Formula, Case, Functional, Remark, Length of the hop over the barrier [Å], Largest net move of an atom of the glass in the hop over the barrier [Å], Barrier of that single hop from its shallower side (at coarser settings) [eV], Barrier of that single hop from its deeper side (at coarser settings) [eV]
Si40O40N18C10H14 model of amorphous SiOCN with 11 at.% hydrogen, "one CO2 molecule, at one cell's bottleneck, in a ring of 8 Si, 1 C, 2 N and 5 O atoms, centred 2.17 Å from the nearest atom of the undisturbed glass, closest contact C to H 2.35 Å", r2SCAN+rVV10, "the glass is a bond-switching model; for the intact gas, which may also react with the glass", 2.2, 0.1, 0.10, 0.13
a-InGaZnO4, "one He atom, at one cell's bottleneck, in a ring of 3 Ga, 1 Zn and 4 O atoms, centred 1.67 Å from the nearest atom of the undisturbed glass, closest contact He to O 2.05 Å", r2SCAN+rVV10, a learned potential made the glass, 3.9, 0.6, 0.59, 0.73
non-crystalline sp² BN, "one Ne atom, at one cell's bottleneck, in a ring of 7 B and 7 N atoms, centred 2.01 Å from the nearest atom of the undisturbed glass, closest contact Ne to N 2.27 Å", r2SCAN+rVV10, the glass is a bond-switching model, 7.6, 0.2, 0.95, 2.12
"BPSG (Si28B6P4O75 model, Si:B:P = 14:3:2)", "one NO molecule, at one cell's bottleneck, in a ring of 7 Si, 1 B, 3 P and 11 O atoms, centred 2.27 Å from the nearest atom of the undisturbed glass, closest contact O to O 2.57 Å", r2SCAN+rVV10, the glass is a bond-switching model; the search can miss sites where the gas takes an electron or reacts, 5.1, 0.4, 0.30, 0.48
Si28B24N54C8H10 model of amorphous SiBCN with 8 at.% hydrogen, "one NH3 molecule, at one cell's bottleneck, in a ring of 6 Si, 3 B, 2 C and 7 N atoms, centred 1.44 Å from the nearest atom of the undisturbed glass, closest contact N to H 1.99 Å", r2SCAN+rVV10, "the glass is a bond-switching model; for the intact gas, which may also react with the glass", 4.1, 0.8, 1.11, 1.91
hydrogenated amorphous silicon nitride (SiN:H) with 20% H (modelled as Si44N62H26), "one N2 molecule, at one cell's bottleneck, in a ring of 6 Si and 6 N atoms, centred 1.52 Å from the nearest atom of the undisturbed glass, closest contact N to H 2.03 Å", r2SCAN+rVV10, "the glass is a bond-switching model; for the intact gas, which may also react with the glass", 5.5, 1.4, 2.34, 2.94
"a-SiO2 (1 OH per 6 Si, Si36O75H6 supercell)", "one He atom, at one cell's bottleneck, in a ring of 9 Si and 9 O atoms, centred 2.05 Å from the nearest atom of the undisturbed glass, closest contact He to O 2.33 Å", r2SCAN+rVV10, the glass is a bond-switching model, 5.0, 0.5, 0.15, 0.33
CH2-bridged OSG (SiCOH) with CH2 at 25% of the bridging sites (modeled as Si32C16O48H32), "one H2 molecule, at one cell's bottleneck, in a ring of 9 Si, 1 C and 8 O atoms, centred 2.17 Å from the nearest atom of the undisturbed glass, closest contact H to H 2.06 Å", r2SCAN+rVV10, the glass is a bond-switching model, 5.7, 0.0, 0.40, 0.45
porous OSG low-k dielectric (SiCOH) with Si:CH3 = 3:2 (represented by Si27C18O45H54), "one Ar atom, at one cell's bottleneck, centred 2.87 Å from the nearest atom of the undisturbed glass, closest contact Ar to H 2.98 Å", r2SCAN+rVV10, "the glass is a bond-switching model; the top is approximate, as no saddle converged", 3.0, 0.2, 0.01, 0.07
a-ZrO2, "one He atom, at one cell's bottleneck, in a ring of 4 Zr and 4 O atoms, centred 1.55 Å from the nearest atom of the undisturbed glass, closest contact He to O 2.03 Å", r2SCAN+rVV10, a learned potential made the glass; bonds of the glass change, 4.6, 0.2, 1.03, 1.17
"hydrogenated amorphous silicon, with 10% H (modelled as H12Si108)", "one NH3 molecule, at one cell's bottleneck, in a ring of 10 Si atoms, centred 1.32 Å from the nearest atom of the undisturbed glass, closest contact H to H 1.62 Å", r2SCAN+rVV10, "a learned potential made the glass; for the intact gas, which may also react with the glass; a lower path may be missing", 2.4, 2.2, 0.56, 1.27
a-Ta2O5, "one N2 molecule, at one cell's bottleneck, in a ring of 5 Ta and 5 O atoms, centred 1.58 Å from the nearest atom of the undisturbed glass, closest contact N to O 2.21 Å", r2SCAN+rVV10, a learned potential made the glass; bonds of the glass change, 3.3, 0.6, 0.09, 2.86
amorphous Si4O5N2, "one CO molecule, at one cell's bottleneck, in a ring of 7 Si, 1 N and 6 O atoms, centred 2 Å from the nearest atom of the undisturbed glass, closest contact C to N 2.20 Å", r2SCAN+rVV10, "a learned potential made the glass; for the intact gas, which may also react with the glass", 3.2, 0.3, 0.01, 1.96
amorphous Al3O3N, "one H2 molecule, at one cell's bottleneck, in a ring of 4 Al and 4 O atoms, centred 1.89 Å from the nearest atom of the undisturbed glass, closest contact H to O 1.96 Å", r2SCAN+rVV10, "a learned potential made the glass; bonds of the glass change; for the intact gas, which may also react with the glass", 1.5, 1.1, 0.17, 0.70
"amorphous SiO2 of ordinary density, built by bond switching", "one H2O molecule, at one cell's bottleneck, centred 2.47 Å from the nearest atom of the undisturbed glass, closest contact H to O 1.75 Å", r2SCAN+rVV10, the glass is a bond-switching model; a lower path may be missing, 2.4, 0.2, 0.06, 0.23
a-HfSiO4, "one He atom, at one cell's bottleneck, in a ring of 2 Hf, 4 Si and 6 O atoms, centred 1.93 Å from the nearest atom of the undisturbed glass, closest contact He to O 2.18 Å", r2SCAN+rVV10, a learned potential made the glass, 5.7, 0.1, 0.39, 0.52
amorphous Si2N2O, "one Ne atom, at one cell's bottleneck, in a ring of 5 Si, 4 N and 1 O atoms, centred 1.85 Å from the nearest atom of the undisturbed glass, closest contact Ne to O 2.19 Å", r2SCAN+rVV10, a learned potential made the glass, 4.8, 0.1, 2.04, 2.11
non-crystalline SiC hydrogenated to 42 at.% H (cell formula Si40C44H60), "one triplet O2 molecule, at one cell's bottleneck, in a ring of 9 Si and 9 C atoms, centred 1.66 Å from the nearest atom of the undisturbed glass, closest contact O to H 1.87 Å", r2SCAN+rVV10, the glass is a bond-switching model; the search can miss sites where the gas takes an electron or reacts, 8.4, 0.2, 1.48, 1.64
hydrogenated a-C containing 36 atom % H (C96H54 supercell), "one CO2 molecule, at one cell's bottleneck, in a ring of 24 C atoms, centred 2.03 Å from the nearest atom of the undisturbed glass, closest contact O to H 1.91 Å", r2SCAN+rVV10, "the glass is a bond-switching model; for the intact gas, which may also react with the glass", 2.1, 0.8, 0.11, 0.21
Si32P4O74 model of phosphosilicate glass with one phosphorus atom per eight silicon atoms, "one Kr atom, at one cell's bottleneck, in a ring of 11 Si, 1 P and 12 O atoms, centred 2.07 Å from the nearest atom of the undisturbed glass, closest contact Kr to O 2.65 Å", r2SCAN+rVV10, the glass is a bond-switching model, 8.6, 0.1, 1.63, 1.75
"amorphous Si30B8O72 (borosilicate glass, 4 B : 15 Si)", "one H2 molecule, at one cell's bottleneck, in a ring of 7 Si, 3 B and 10 O atoms, centred 2.49 Å from the nearest atom of the undisturbed glass, closest contact H to O 2.40 Å", r2SCAN+rVV10, "the glass is a bond-switching model; one of the path's saddles is unconfirmed, so the barrier may be too low", 4.9, 0.0, 0.18, 0.21
amorphous silicon oxycarbide with 9% C and no H (modelled as Si42C10O64), "one CH4 molecule, at one cell's bottleneck, in a ring of 9 Si and 9 O atoms, centred 2.44 Å from the nearest atom of the undisturbed glass, closest contact H to O 2.21 Å", r2SCAN+rVV10, the glass is a bond-switching model, 5.5, 0.1, 0.64, 0.91
low-k organosilicate glass (SiCOH) with a 1:3 CH3:Si ratio (Si30C10O55H30 supercell), "one H2O molecule, at one cell's bottleneck, in a ring of 13 Si and 13 O atoms, centred 1.35 Å from the nearest atom of the undisturbed glass, closest contact H to O 1.80 Å", r2SCAN+rVV10, "the glass is a bond-switching model; one of the path's saddles is unconfirmed, so the barrier may be too low; a lower path may be missing", 2.5, 2.0, 0.05, 0.24
a-Al2SiO5, "one He atom, at one cell's bottleneck, in a ring of 3 Al, 2 Si and 5 O atoms, centred 1.78 Å from the nearest atom of the undisturbed glass, closest contact He to O 2.06 Å", r2SCAN+rVV10, a learned potential made the glass, 4.8, 0.1, 0.71, 0.99